With RPBE//rev-vdW-DF2, we obtain for the reaction Ru(Me-amd)2(CO)2* + O* → Ru(CH3NC(CH3)NCH2)(Me-amd)(CO)2* + OH* on Ru(0001) (Me-amd: N,N'-dimethylacetamidinate) (remark: this method puts whole depositions too far uphill) a reaction energy E$_{rxn}$, non-interacting separate adsorbates of 0.25 eV.
With optB88-vdW//rev-vdW-DF2, we obtain for *AlH(CH3)2 + *RuF5 → *AlH(CH3)2F + *RuF4 on the mixed Al/Ru-terminated RuAl(110) surface (remark: this method puts whole depositions too far uphill) a reaction energy E$_{rxn}$, non-interacting separate adsorbates of -1.08 eV.